Calculated properties

At the rev-vdW-DF2 level, the band of the symmetric N-H stretch of hydrogen-bonded NH2 bonded to Hf and Si (one mode per cell) at the reacting site before the step N-H* + N-HfCl3* → (N)2HfCl2* + HCl (earlier: HfCl4 binds at N-H and loses Cl as HCl) on β-Si3N4(0001) with NH2 and NH coverages of 6.0 and 6.0 nm⁻² (cell area 1.5 nm²) shows a mean length of the stretching bonds of 1.031 Å.

At the r²SCAN level, an O atom (bonded to 1 Ga and 2 Zn; to 2 Ga and 1 Zn without the defect; 3.71 Å from the defect) at interstitial H (charge -1; as a hydroxyl; nearest metals Zn at 2.3 Å, Zn at 2.4 Å, Zn at 2.4 Å, Zn at 2.7 Å and Ga at 2.9 Å) in amorphous Ga-Zn-O with Ga:Zn = 1:2 (remark: not checked against measurements; a learned potential made the glass; it may ionize in a larger cell; metals trap two of the electrons, and in HSE06 such forms are almost never as stable as charge +1; includes a lasting rearrangement of the glass; without the cell's charged background, about 0.2 eV higher per unit of positive charge; with the core hole its sign may differ) shows an initial-state O 1s binding-energy shift (relative to its element's mean in the defect-free film) of -0.57 eV and an initial-state O 1s binding-energy shift (relative to the same atom without the defect) of -0.82 eV.

At the r²SCAN level, an H-decorated As vacancy near the Al2O3 interface on the Ga-terminated GaAs(001) surface (interface 1 (cation-terminated upper (001) face of GaAs under Al2O3), 1.7 Å into GaAs) (remark: one site in one model; includes a wider rearrangement of the stack; the passivant doesn't stay bonded at the defect; its depth differs with its charge; not checked against measurements) shows a passivation reaction energy (negative if exothermic) exchanging atoms with H2 molecules (Fermi level at mid-gap of GaAs) of -0.54 eV.

According to PBEsol on HSE06 geometries, the complex formed by a zinc substitutional and interstitial nickel (Zn_{Si}–Ni_{i}) in c-Si (charge 0, spin 1, about C3v symmetry, nucleus: Si with 4 Si at 2.34 to 2.36 Å, 4.92 Å from the atom with the most spin, mean of 3 alike) (remark: the ground state is unsure; the isotropic part lacks core polarization) has an isotropic ²⁹Si hyperfine coupling a of -8.82 MHz and an axial ²⁹Si hyperfine coupling b (A∥ = a + 2b) of -2.00 MHz.

At the harmonic transition-state theory on r2SCAN+rVV10//rev-vdW-DF2 level, dissociation of adsorbed Mo(C6H6) into Mo* and C6H6* on Mo(321) (remark: the same calculation in rev-vdW-DF2 missed its lab check on barriers; an adsorbate's ring lies on the surface, and has nearly left its metal) shows a log10 of the forward rate constant in s⁻¹ (200 °C) of 7.2, a log10 of the forward rate constant in s⁻¹ (300 °C) of 8.2 and a log10 of the forward rate constant in s⁻¹ (400 °C) of 9.0.

At the B3LYP-D4/C-PCM level, the transition state in the aqueous cleavage of the Sc-O bond of Sc(OH)F(H2O)-OSc(OH)2(H2O) (a cluster model of Sc2O3) by OH⁻ (3 further explicit waters, etchant at 1 mol/L, hydrolysis; at this point: Sc-O breaks) shows a magnitude of the imaginary frequency of 74 cm-1.

According to r2SCAN+rVV10, a bilayer of SnSSe (S-Sn-Se from the bottom) on SnS2 in AbC AcB stacking (sites lettered from the bottom, anions in capitals, strained to a common lattice) (remark: not checked against measurements) has a valence band maximum relative to the vacuum above (at Γ) of -6.234 eV, a share of the valence band maximum on layer 1 from the bottom of 0.00 %, a share of the valence band maximum on layer 2 from the bottom of 100 %, a conduction band minimum relative to the vacuum above (at M) of -5.092 eV, a share of the conduction band minimum on layer 1 from the bottom of 26 % and a share of the conduction band minimum on layer 2 from the bottom of 74 %.

According to PBEsol, the band of the antisymmetric Rh-O stretch of O bonded to C and three Rh (mixed with the skeletal bend at Rh bonded to O and 9 Rh; the higher in wavenumber of 2 such; one mode per cell) at the reacting site before the step OMe* + H* → MeOH (earlier: MeOH dissociates at a bond to H) on clean Rh(111) surface (cell area 1.0 nm²) (remark: not checked against measurements) has an infrared intensity (per cell, field normal to the surface) of 0.1 km/mol.